DFT results

crystal; space group; system; functional; remark; result
polar orthorhombic (Pca21) ZrO2 with Pb on 3.12% of the cation sites and compensating vacancies on 1.56% of the O sites; -; stress-free, one quasi-random Zr31PbO63 cell; HSE06; not checked against measurements; mean high-frequency relative permittivity 4.73
α-aluminum oxide; R-3c; Sr_{Al}, relaxed off-site Sr configuration, -1 charge state; HSE06; -; "Sr self-force constant along the softest principal axis 11.4 eV/Å²; middle eigenvalue of the on-site force-constant matrix of Sr 29.7 eV/Å²; on-site force constant of Sr along the stiffest direction 29.7 eV/Å²"
Ti(NMe2)4 adsorbed on bare amorphous InGaZnO4; -; coverage 0.86 per nm², reacted: split into TiC6H18N3 (on O and Zn) and C2H6N (on Ga), 1 Ti-N bond opened; RPBE-D3//r²SCAN+rVV10; "not checked against measurements; one small patch, and a learned potential made the glass; other products may be lower"; reactive adsorption energy E_ads vs. gas-phase adsorbate (more negative = stronger binding) -3.33 eV
a-La2O3-coated a-HfO2; -; "Hf atom (bonded to 5 O at 1.93 to 2.08 Å; 3.4 Å into the amorphous HfO2 from the interface) in a stack"; r²SCAN ΔSCF on HSE06 geometries; "atoms' shifts narrowly missed their lab check; one small model of the interface; the frozen core made Hf's shifts 21% too large in test molecules"; Hf 4f core-electron binding energy shift (ΔCEBE), with the a-HfO2 interior average set to zero -0.35 eV
N_i at the fcc Cu asymmetric Σ75 (3 -4 0)/(2 -11 10) GB (52.2° misorientation); -; site 3 of 90, sorted from most to least stable with an ML potential, 1.04 solute atoms nm⁻²; r2SCAN; "not checked against measurements; may depend on the cell's size"; segregation energy E_seg, referenced to the lowest-energy site in bulk Cu (negative means segregation is favorable) -0.69 eV
β-silicon nitride; -; Nb_{Si}, lowest-energy configuration for each charge state; r2SCAN; not checked against measurements; "lowest eigenvalue of the elastic dipole tensor in charge state +1, with the Fermi level at the VBM (positive for lattice expansion) 10.3 eV; second-largest principal value of the elastic dipole tensor Pij at q = +1 with the Fermi level at the valence band edge (positive sign for expansion) 15.8 eV; largest eigenvalue of the defect force-dipole tensor at charge +1, with the Fermi level at the valence band edge (positive when the defect expands the lattice) 18.3 eV"
aqueous cleavage of the Si-O bond of SiF2-O in the ring SiF2O(SiH2O)3 (a cluster model of SiO2) by HF; -; 3 additional explicit water molecules, 1 M etchant, associative mechanism; ωB97M-V/SMD//B3LYP-D4; "this method missed its lab check; the change with temperature is unreliable"; "Δ‡G at 80 °C (greatest increase from the reactants or any preceding local minimum) 52.9 kJ mol⁻¹; log10 of the per-bond transition state theory rate in s⁻¹ at 80 °C in 1 M etchant 5.0"
cesium interstitial in amorphous Al2O3; -; +1 charge state, average over supercells; r2SCAN; "not checked against measurements; a learned potential made the glass; a lower path may be missing"; Em for migration 10 Å away from the lowest-energy site 6.04 eV
BH2F⁺ → BHF⁺ + H (gas phase); -; -; ωB97M-V//ωB97X-D3(BJ); not checked against measurements; dissociation energy at 0 K 0.48 eV
bare wurtzite ZnO(10-10); -; "surface Zn atom (bonded to 3 O, and to N of the adsorbate; level with the adsorbate-free surface's top heavy atom; Zn-O 1.91 to 2.01 Å, Zn-adsorbate N 2.04 Å) beside the adsorbed product of the step Hf(NMe2)4 → Hf(NMe2)3* + NMe2*, coverage 0.75 per nm²"; PBEsol ΔSCF on r²SCAN+rVV10 geometries; "its lab check passed, but had no case like this; its calibration, in a metal, may not carry over; the product may have lower forms"; Zn 2p3/2 XPS binding energy referred to the vacuum level of the surface before adsorption and calibrated to a single measured peak 1026.03 eV
gaseous SbCl2⁻; -; singlet, anion of: antimony dichloride; PBE0-D3(BJ)//ωB97X-D3(BJ); a ground state's spin is unsure; ΔE_elec(triplet − singlet) -0.04 eV
Si DB backed by three Si atoms near the Si(001)/HfSiO4 interface; -; 0.5 Å into the Si from interface 2, the lower (001) face of Si against HfSiO4, total charge 0, reaction: Si• + H2 → Si-H + H; r²SCAN+rVV10; "one path at one site in one model; the released atom ends up bonded, not free; an end point may not be fully relaxed; the same calculation in HSE06 missed its lab check"; "initial-state energy on the reaction path, measured from the bare neutral dangling bond and isolated H2 -0.02 eV; energy of the separated products relative to the separated reactants 1.17 eV"
Al–ligand bond cleavage on Al-terminated Al3Ta(110) (Al(CH3CH(CH2)CH3)Cl* → AlCl* + CH3CH(CH2)CH3*); -; -; RPBE//rev-vdW-DF2; no saddle, and the path may rise further; barrier along the proposed path, relative to the adsorbed reactant 0.66 eV
uncovered Mo(110) surface; -; "reaction MoCl3* → MoCl2* + Cl* (further dissociation; following MoCl5 → MoCl4* + Cl* and then MoCl4* → MoCl3* + Cl*; the grafted Mo is bonded to three Mo of the surface), 1.12 nm² supercell"; r²SCAN+rVV10; -; "TS bond length of the Mo–Cl bond that is cleaved 2.81 Å; lower-bound estimate of the transition structure's imaginary frequency 58 cm^-1"
gas-phase dissociation HfMeCl3 → HfCl3 + CH3; -; -; CCSD(T)//ωB97X-D3(BJ); not checked against measurements; 0 K bond dissociation energy 3.34 eV
gas-phase ion-pair formation e⁻ + BH3(py) → BH2(py)⁺ + H⁻ + e⁻; -; py: pyridine; r²SCAN-D4//ωB97X-D3(BJ); not checked against measurements; thermochemical threshold at 0 K 8.41 eV
single Ru adatom at an A-type step on Ru(0001); -; -; transition-state theory on r²SCAN+rVV10 with PBEsol's prefactor; "this method missed its lab check on barriers; the slab's magnetism may be an artefact"; "rate constant k(25 °C) per path for hops along the step's lower edge 6e-05 s⁻¹; rate constant k(100 °C) per path for hops along the step's lower edge 0.16 s⁻¹; rate constant k(250 °C) per path for hops along the step's lower edge 1200 s⁻¹; rate constant k(400 °C) per path for hops along the step's lower edge 180000 s⁻¹"
Cu4CsSe3; P4/mmm; r2SCAN-relaxed structure; r2SCAN; -; "ballistic conductance per unit area across the (001) plane 0.0766 ×10¹⁵ S/m²; ballistic conductance per unit area across the (100) plane 0.275 ×10¹⁵ S/m²; ballistic conductance per unit area across the (110) plane 0.266 ×10¹⁵ S/m²; ballistic conductance per unit area across the (101) plane 0.262 ×10¹⁵ S/m²; ballistic conductance per unit area across the (111) plane 0.259 ×10¹⁵ S/m²"
interstitial H near the interface of orthorhombic Hf0.5Zr0.5O2(100) on amorphous SiO2; -; 4.1 Å into the orthorhombic Hf0.5Zr0.5O2 from interface 1, bonded to 1 O at charge +1, bonded to 1 Hf + 1 Zr at charge -1; HSE06; "one site in one model; a metastable level; the H stays a proton, with its electrons on the stack's own atoms; this method missed its lab check"; "defect charge transition energy (+1/0) above the valence band edge of orthorhombic Hf0.5Zr0.5O2 5.18 eV; transition level below conduction band of orthorhombic Hf0.5Zr0.5O2 (+1/0) 0.39 eV; (+1/0) charge transition level above the a-SiO2 VBM 5.80 eV; conduction band minimum of amorphous SiO2 minus the (+1/0) charge transition level 1.67 eV; defect charge transition energy (0/-1) above the valence band edge of orthorhombic Hf0.5Zr0.5O2 2.64 eV; transition level below conduction band of orthorhombic Hf0.5Zr0.5O2 (0/-1) 2.93 eV"
adsorbed PF2 on Si-terminated tetragonal MoSi2(112); -; -; RPBE//rev-vdW-DF2; the same calculation in rev-vdW-DF2 missed its lab check; ΔE_form with HF, PH3 and H2 gases as the energy reference -0.72 eV
+2 charged peroxide defect (self-trapped holes) in amorphous indium gallium zinc oxide (In:Ga:Zn = 1:1:2); -; residing within a few Å of an O atom with states at the top of the valence band, original first shell: 2 Zn at 1.82 and 1.91 Å, 1 In at 2.14 Å; DD-PBE0; "a learned potential made the glass; not checked against measurements, and a related check on crystals missed; one site in one model"; "charge-state transition level (+2/0) under the CBM 2.23 eV; charge-state transition level (+2/0) referenced to the VBM 1.18 eV"
SiC (silicon carbide); F-43m; Te on Si's site at the extrinsic stacking fault on (111), q = 0; PBEsol on r²SCAN geometries; "not checked against measurements; the charge may not stay on the guest; a lower structure may be missing"; "E_seg at the site nearest the fault plane, negative for binding 0.753 eV; E_seg at the most stable site near the fault, negative for binding 0.636 eV"
initially clean RuAl(110) after adsorption of 4.0 I atoms per nm²; -; 1.00 nm² supercell; r²SCAN+rVV10; "r2SCAN+rVV10's magnetism here may be an artefact; this method missed its lab check on level shifts"; "work function 4.68 eV; change in surface work function compared with the surface before modification -0.15 eV"
single gas-phase pair of neutral P and K atoms; -; unrestricted formalism, lowest electronic state obtained; scalar-relativistic PBE0; unlike r2SCAN's; number of spin-up minus spin-down electrons with the atoms 0.7 Å apart 0.00